Calculated properties

Calculations on Li4HfTi3Rh4Pb4 (P-43m) with DFT (r2SCAN) yield an absorption edge at α = 10 μm⁻¹ of 1.545 eV, a R(589 nm) of 55.86 %, a n(589 nm) of 5.064, an extinction coefficient κ (λ = 589 nm) of 3.019, a n(193 nm) of 1.332 and an extinction coefficient κ (λ = 193 nm) of 2.206. With DFT-PBEsol, we obtain for Co3Si (Pmmn) a DOS near E$_F$ (about ±0.2 eV) of 1.209 states/eV per atom, a spin polarization P close to the Fermi level of -49.99 % and a maximum atom-resolved spin moment of 1.018 μB. With DFT (r2SCAN), we obtain for neutral argon in an interstitial position in ScRu$_2$P$_2$ (I4/mmm) (supercell of 25 atoms) a DOS near E$_F$ (about ±0.4 eV) of 0.345 states/eV per atom. Calculations on a neutral native francium interstitial in FrY$_2$F$_7$ (Cmmm) (supercell of 30 atoms) with mTASK yield a total spin moment m$_s$ of the cell of 1 μB and a maximum atom-resolved spin moment of 0.186 μB. Calculations on a neutral native germanium interstitial in Si$_3$CGe$_2$ (Cm) (36-atom simulation cell, with respect to the elemental phases) with SevenNet-0 (machine-learned potential) yield a formation enthalpy of 1.7 eV. With DFT-PBEsol, we obtain for SnPbSb$_2$O$_4$Cl$_2$ (Amm2) a transverse acoustic velocity v$_T$ in polycrystalline form of 2.047 km s⁻¹ and a Debye temperature (elastic) of 259.6 K. With DFT-PBEsol, we obtain for a selenium substitutional on chlorine (site 5 of 6) in Li$_2$AgMnCl$_6$ (P1) (16.7% Se doping) a total spin moment m$_s$ of the cell of 3 μB and a maximum atom-resolved spin moment of 2.899 μB. With hybrid DFT (HSE06), we obtain for a barium substitutional on potassium in a sheet of KOsOBr$_4$ (1/4 substitution) (remark: doubtful: this k-mesh is coarse for a metal) a work function of 6.7 eV. With MACE-MPA-0 (machine-learned potential), we obtain for TlCdCrCl$_6$(11$\bar{2}$0) (P312) (6.5 Å thick film) a surface energy γ of 0.1 J m-2. Calculations on MgLa$_2$(0 0 1) (Cmcm) (5.7 Å thick film) with DFT (r2SCAN) yield a mean nearest-neighbour distance of 3.388 Å and a min. internuclear distance of 3.317 Å. Calculations on the (100) surface of Na4GaI5 (C2/m) (13.1 Å film) with DFT (r2SCAN) yield a surface energy γ of 0.3 J m-2. Calculations on a cadmium substitutional on cobalt in Heusler FeCo$_2$Ge (1/16 substitution) with MS-B86bl yield a DOS near E$_F$ (about ±0.4 eV) of 0.619 states/eV per atom, a spin polarization P close to the Fermi level of -48.90 %, a total spin moment m$_s$ of the cell of 46.49 μB and a maximum atom-resolved spin moment of 3.068 μB. Calculations on BeZn$_4$S$_5$ (I$\bar{4}$m2) with mBEEF yield an electron effective mass of 0.26 m_0. With hybrid DFT (HSE06), we obtain for N substituting for O in a sheet of OsTlOCl4 (1 in 4) a DOS near E$_F$ (about ±0.4 eV) of 0.322 states/eV per atom. With HSE03, we obtain for NbNi$_2$Te$_2$Se (P$\bar{1}$) a DOS near E$_F$ (about ±0.4 eV) of 0.344 states/eV per atom. Calculations on the (010) surface of MgZn4Se4Te (Cm) (8.2 Å film) with HISS yield an EA of 3.2 eV. Calculations on a hafnium substitutional on tantalum (site 3 of 3) in Ta$_3$WO$_6$ (R3) (1/12 substitution) with DFT (LDA) (remark: doubtful: it includes the strain energy of another functional's geometry) yield a substitution energy E$_{sub}$ of -1.7 eV. Calculations on Ag$_3$Cd$_2$HgP$_3$S$_{12}$ (C2) with DFT (r2SCAN) yield a density of 3.966 g/cc, a mean nearest-neighbour distance of 2.189 Å, a lattice parameter along the a axis of 18.92 Å, a cell length b of 9.559 Å, a unit-cell parameter c of 5.986 Å and a lattice parameter β (conventional cell) of 108.4 degrees. With hybrid DFT (HSE06), we obtain for MoWNi$_4$Si$_6$ (Pm) a DOS near E$_F$ (about ±0.4 eV) of 0.160 states/eV per atom. With DFT (r2SCAN), we obtain for the (11-20) surface of FeCo2Ni4 (R3m) (6.1 Å film) a surface energy γ of 2.4 J m-2. With r2SCAN+rVV10, we obtain for an arsenic substitutional on nitrogen (site 2 of 4) in Zr$_7$C$_3$N$_4$ (Cm) (1/12 substitution) a DOS near E$_F$ (about ±0.4 eV) of 0.246 states/eV per atom. Calculations on Ti$_4$SiBi$_2$(1 0 1) (I4/mcm) (6.6 Å thick film) with DFT-PBEsol yield a DOS near E$_F$ (about ±0.2 eV) of 1.201 states/eV per atom. With DFT (r2SCAN), we obtain for Ra$_2$AuO$_3$(1 0 0) (Immm) (7.7 Å thick film) a DOS near E$_F$ (about ±0.2 eV) of 0.219 states/eV per atom. With DFT-PBEsol, we obtain for Sr$_2$Ca$_2$Mg(1 1 0) (I4/mmm) (5.9 Å thick film) a work function of 2.7 eV. Calculations on Ca$_4$Ir$_4$RuAu$_3$ (P2/m) with DFT (LDA) (remark: doubtful: it includes the strain energy of another functional's geometry) yield an enthalpy of mixing ΔH$_{mix}$ from the Imma end members CaIrAu and CaIrRu of -22.49 meV/atom. With DFT-PBEsol, we obtain for the (11-20) surface of MgCd3STe3 (P3m1) (6.7 Å film) a surface energy γ of 0.3 J m-2. Calculations on Cs$_3$AuGe$_4$(1 0 0) (Pmmn) (10.7 Å thick film) with DFT (r2SCAN) yield an EA of 2.1 eV. Calculations on a neutral missing silicon atom in Mg$_2$Si (P4/nmm) (supercell of 24 atoms) with hybrid DFT (HSE06) (remark: doubtful) yield a DOS near E$_F$ (about ±0.4 eV) of 0.185 states/eV per atom. Calculations on SrPt$_2$Zn$_4$(0 0 1) (P4$_2$/mnm) (10.3 Å thick film) with DFT (r2SCAN) yield a DOS near E$_F$ (about ±0.2 eV) of 0.299 states/eV per atom. Calculations on a neutral platinum-on-scandium antisite defect (Pt_Sc) in ScRhPt2 (P4/mmm) (cell size N_atoms = 32) with DFT (r2SCAN) yield a DOS near E$_F$ (about ±0.4 eV) of 0.807 states/eV per atom. Calculations on Hf2NiGeSi (C2/m) with SevenNet-l3i5 (machine-learned potential) yield a V/N of 16 Å^3/atom. With SevenNet-l3i5 (machine-learned potential), we obtain for Y$_3$CBi (P6$_3$/mmc) (remark: without LO-TO splitting) a highest Γ-point phonon frequency of 494 cm-1.